* the Σ3 (55-1)/(117)[1-10] asymmetric tilt grain boundary in fcc Cu, pulled along its normal at 0 K with the lateral lattice held, 53-site bicrystal 2.5 Å across at its narrowest with boundaries 13 Å apart, 450 eV cutoff, strain counted from the clean bicrystal's length, tension positive: r²SCAN normal stress (at 14.25% strain) 14.4 GPa
* 4H-SiC, silicon-site rhenium (ReSi), 4H polytype, charge +2, spin 1/2, on the quasi-cubic site of Si, about C1 symmetry, nucleus: Si with 4 C at 1.87 to 1.92 Å, 3.17 Å from the atom with the most spin: r2SCAN on HSE06 geometries (remark: the isotropic part lacks core polarization) isotropic ²⁹Si hyperfine coupling a -49.5 MHz, axial ²⁹Si hyperfine coupling b (A∥ = a + 2b) -5.27 MHz
* the reaction H2* + Br* → HBr* + H* on Si-terminated HfSi(210) (axes b < c < a): harmonic transition-state theory on rev-vdW-DF2 (remark: this method missed its lab check on barriers; probably too high; no saddle, and the path may rise further) log10 of the forward rate constant in s⁻¹ (200 °C, per site at unit coverages) -7.2, log10 of the forward rate constant in s⁻¹ (300 °C, per site at unit coverages) -3.4, log10 of the forward rate constant in s⁻¹ (400 °C, per site at unit coverages) -0.8, log10 of the backward rate constant in s⁻¹ (300 °C, per site at unit coverages) 8.4
* InN (P63mc) with C on 2.78% of the In sites (8.9×10²⁰ cm⁻³), periodic array of neutral dopants, at the undoped r2SCAN lattice, site symmetry m, no spin-orbit coupling: HSE06 on r2SCAN geometries (remark: not checked against measurements) Fermi level above the conduction band edge (undoped host with as many electrons in rigid bands) 1.563 eV, density of states at the Fermi level (undoped host with as many electrons in rigid bands) 1.5e+21 per eV per cm³
* amorphous InGaO_x (In/Ga = 1/2), Ga atom (bonded to 4 O; 3.85 Å from the defect) at an O vacancy holding one H (charge +1; as H on metal; the missing O was bonded to 3 In and 1 Ga; nearest metals Ga at 1.9 Å, In at 2.1 Å, In at 2.3 Å, In at 2.7 Å and In at 3.6 Å): HSE06 on r2SCAN geometries (remark: such values missed their lab check; a learned potential made the glass; the sign means little, as η is near 1) quadrupole coupling C_Q of ⁷¹Ga -15.1 MHz
* bulk GaAs (F-43m) in which 3.12% of the gallium sites are occupied by manganese (impurity density 6.9×10²⁰ cm⁻³), periodic array of neutral dopants, at the undoped r2SCAN lattice, site symmetry -43m, no spin-orbit coupling: r²SCAN (remark: not checked against measurements) Fermi level below the valence band edge (undoped host with as many holes in jellium) 0.224 eV
* the aqueous equilibrium [VO2(OH)2]⁻ + C6H8O7 ⇌ [VO(C6H5O7)(OH)(H2O)]⁻ + H2O, ligand, in any protonation state: citrate: r2SCAN-D4/SMD//B3LYP-D4 with no outer waters (remark: not checked against measurements, and ωB97M-V/SMD's mean absolute error on binding constants is 9.3 log units) log10 of the equilibrium constant at 25 °C 5.9
* the reaction TiI4* → TiI3* + I* on Si-terminated C54-TiSi2(111) precovered with 8.8 CH3 per nm², 1.36 nm² cell: harmonic transition-state theory on optB88-vdW//rev-vdW-DF2 (remark: the same calculation in rev-vdW-DF2 missed its lab check on clean surfaces' barriers; the surface itself rearranges; the layer rearranges into a higher form than its reference, and a lower one may exist; may include a further rebuilding of the surface; may be too fast, as any rise to the separated fragments isn't counted) log10 of the forward rate constant in s⁻¹ (200 °C) -4.7, log10 of the forward rate constant in s⁻¹ (300 °C) -1.8, log10 of the forward rate constant in s⁻¹ (400 °C) 0.3, log10 of the reaction probability per collision from the gas (300 °C, if the layer doesn't block it) -12.3